Formula & System & Functional & Remark & log10(equilibrium coverage) of the molecularly adsorbed species at 250 °C, as a fraction of sites and with reactions neglected \\
\hline
amorphous SiO2 with 4.1 OH per nm² & HfI4 adsorbed on a full inhibitor layer of trimethoxy(propyl)silane (bound by Si(nPr)(OMe)3 + H* → SiC5H13O2* + CH4O; 2.8 per nm²), 1.45 nm² cell, gas at 10 Pa & transition-state theory on ωB97M-V//r2SCAN+rVV10 & not checked against measurements; one patch of a glass that a learned potential made; the slab has a lower form; with estimated vibrations & -9.1 \\